When bismuth niobium oxide (BiNbO4) (space group I-4m2) is calculated with RPBE, the hole mass (harmonic mean over directions) is 0.796 m_e.
When Sn2SSe (space group Pmn21) is calculated with r²SCAN+rVV10, the hole mass (harmonic mean over directions) is 0.324 m_e.
When Cs2ClBr (space group R-3m) is calculated with PBE (remark: doubtful), the hole mass (harmonic mean over directions) is 2.409 m_e.
We ran PBE on strontium tin titanium oxide (SrSnTi2O6) (space group P4/mmm) (at 4 GPa) (remark: doubtful) and found that its hole mass (harmonic mean over directions) is 0.820 m_e.
When ZrHf2GeO8 (space group Amm2) is calculated with PBE (remark: doubtful), the hole mass (harmonic mean over directions) is 1.636 m_e.
When magnesium zinc oxide (Mg5ZnO6) (space group C2/m) (+1.5% shear strain between [001] and [010]) is calculated with PBEsol+U (remark: doubtful), the hole mass (harmonic mean over directions) is 1.971 m_e.
We ran PBE on SnHf5N8 (space group R-3m) and found that its hole mass (harmonic mean over directions) is 0.632 m_e.
When sodium lithium niobium oxide (NaLiNb2O6) (space group R3) (-3.6% biaxial strain in the (0001) plane, other dimensions held) is calculated with PBEsol, the hole mass (harmonic mean over directions) is 2.371 m_e, the energy relative to the unstrained cell is 27.56 meV/atom and the mean in-plane stress, positive in tension is -11.40 GPa.
When MgSn3Zn2O6 (space group P3m1) is calculated with r²SCAN+rVV10 (remark: doubtful), the hole mass (harmonic mean over directions) is 1.137 m_e.
When Al2SeS (space group P3m1) (+4.5% biaxial strain in the (0001) plane, other dimensions held) is calculated with r²SCAN+D3(BJ), the hole mass (harmonic mean over directions) is 0.691 m_e and the mean in-plane stress, positive in tension is 5.293 GPa.
We ran PBEsol on hafnium zirconium selenide (HfZr3Se8) (space group Amm2) (remark: doubtful: the gap is so narrow that the bands may be inverted) and found that its hole mass (harmonic mean over directions) is 0.243 m_e.
We ran PBE+D3(BJ) on In2SeS (space group P-6m2) and found that its hole mass (harmonic mean over directions) is 0.180 m_e, its shear modulus (Hill average) is 15.50 GPa, its Young's modulus (Hill average) is 39.58 GPa, its elastic constant C11 is 69.20 GPa and its elastic constant C12 is 23.35 GPa.
We ran PBEsol on rubidium potassium aluminum hydride (RbKAl2H8) (space group Cmmm) and found that its hole mass (harmonic mean over directions) is 0.795 m_e.
We ran mBJ on InBN2 (space group R3m) and found that its hole mass (harmonic mean over directions) is 0.501 m_e.
We ran LDA on YAlO3 (space group R32) (remark: doubtful) and found that its hole mass (harmonic mean over directions) is 1.652 m_e.
When PbGeTi2O6 (space group P4/mmm) is calculated with PBE, the hole mass (harmonic mean over directions) is 0.408 m_e.
When PbSiP2 (space group R3m) is calculated with PBE (remark: doubtful: the gap is so narrow that the bands may be inverted), the hole mass (harmonic mean over directions) is 0.485 m_e.
When magnesium zinc oxide (MgZn5O6) (space group P3m1) (+1% biaxial strain in the (0001) plane) is calculated with PBEsol (remark: doubtful: the differences between the cells may be largely numerical noise or rounding), the hole mass (harmonic mean over directions) is 0.567 m_e.
We ran PBE on tantalum niobium oxide (TaNbO5) (space group Pm) and found that its hole mass (harmonic mean over directions) is 2.062 m_e.
We ran PBEsol on BiSbO4 (space group P21/c) (-3% biaxial strain in the (001) plane) (remark: doubtful) and found that its hole mass (harmonic mean over directions) is 1.544 m_e.
When scandium silver bromide (ScAgBr4) (space group P2/m) (-1.6% uniaxial strain along [001]) is calculated with vdW-DF-C09, the hole mass (harmonic mean over directions) is 0.957 m_e, the energy relative to the unstrained cell is 0.716 meV/atom and the uniaxial stress, positive in tension is -0.514 GPa.
We ran revPBE+D3 on Al4GeO8 (space group C2/m) (remark: doubtful) and found that its hole mass (harmonic mean over directions) is 3.944 m_e.
We ran PBE on TiSiC2 (space group Cm) and found that its hole mass (harmonic mean over directions) is 0.872 m_e.
We ran PBEsol on cubic La2O3 (space group Ia-3) (remark: doubtful) and found that its hole mass (harmonic mean over directions) is 1.759 m_e.